- CrB-type YSi (space group Cmcm), rich: Si: r²SCAN+rVV10 surface formation energy of the most favourable termination of the easiest face at the Si-rich extreme 1.24 J/m², work function Φ for the most stable facet and termination at the Si-rich limit 2.43 eV